formula; symmetry; case; theory; remark; shortest Nb–Nb distance [angstrom]; minimum Nb–Si nearest-neighbor distance [angstrom]; shortest Si–Si distance [angstrom]
NbSi2; P6222; randomly placed Si atoms on Nb sites, 3.2 per 100 lattice sites, or 10% of the Nb sites; PBEsol; many defects may have changed form on relaxing; 3.18; 2.54; 2.39